Formula & Case & Functional & Result \\
\hline
the transition state of the gas-phase protolysis Ir(CH2CHCHCH2)Cp + HI → Ir(CH2CHCHCH2)I + CpH & singlet path & ωB97X-D3(BJ) & Ir-C distance (breaking bond) 2.20 Å; MBO of the breaking Ir–C bond 1.87; H-I distance (breaking bond) 2.43 Å; MBO of the breaking H–I bond 0.23; incipient Ir–I bond distance 3.90 Å; Mayer bond order between the bond-forming Ir and I atoms 0.12 \\
the product complex of the gas-phase ligand exchange Ir(EtCp)(CO)2 + Al(CH3)3 → Ir(CH3)(CO)2 + Al(EtCp)(CH3)2 & singlet & ωB97X-D3(BJ) & d(Ir–C) for the bond broken by the reaction 2.23 Å; Mayer bond order for the iridium–carbon bond that undergoes cleavage in the reaction 0.63; d(Al–C) for the bond broken by the reaction 3.25 Å; Mayer bond order for the aluminum–carbon bond that undergoes cleavage in the reaction 0.06; r(Ir–C) for the bond made in the reaction 2.11 Å; Mayer bond order (MBO) of the Ir–C bond created during the reaction 0.88 \\